Calculated properties

IrAl6Si2 (P31m), Ag substituting for Ir, 1 in 6
functional: SCAN
remark: doubtful
density of states within about 0.4 eV of the Fermi level: 0.264 states/eV per atom

Ru5Ni (No. 155)
functional: DFT (r2SCAN)
density of states within about 0.4 eV of the Fermi level: 0.955 states/eV per atom